1. Sb on Ru's site in amorphous Ru50Ta50, mean over sites: RPBE on r²SCAN geometries (remark: not checked against measurements; a learned potential made the glass; only 1 site gave a value; sites were chosen for an easy hop of the host's atom) binding energy to a neighbouring Ru vacancy (positive if they attract) 0.45 eV, barrier to hop into a neighbouring Ru vacancy 0.78 eV
2. Y on Ru's site in amorphous Ru80P20, mean over sites: RPBE on r²SCAN geometries (remark: not checked against measurements; a learned potential made the glass; only 1 site gave a value; sites were chosen for an easy hop of the host's atom) binding energy to a neighbouring Ru vacancy (positive if they attract) 0.47 eV, barrier to hop into a neighbouring Ru vacancy 0.61 eV
3. amorphous Ru70Ta30 with one Ru atom replaced by Pt, mean across local environments, one per site: r2SCAN (remark: not checked against measurements; a learned potential made the glass; sites were chosen for an easy hop of the host's atom) binding energy to a neighbouring Ru vacancy (positive if they attract) 0.17 eV, barrier to hop into a neighbouring Ru vacancy 0.30 eV
4. Au on Ru's site in amorphous Ru46W28N26, mean over sites: RPBE on r²SCAN geometries (remark: not checked against measurements; a learned potential made the glass; only 1 site gave a value; sites were chosen for an easy hop of the host's atom) binding energy to a neighbouring Ru vacancy (positive if they attract) 0.59 eV, barrier to hop into a neighbouring Ru vacancy 0.32 eV